Computed values

TiO2/SiO2 superlattice (anatase structure, (100) orientation), 3 and 1 cation planes in turn, stress-free, space group Pmma by DFT-PBEsol (remark: not checked against measurements) -> lowest zone-center optical phonon (48-atom cell, no LO-TO splitting) 65 cm-1, highest zone-center optical phonon (48-atom cell, no LO-TO splitting) 855 cm-1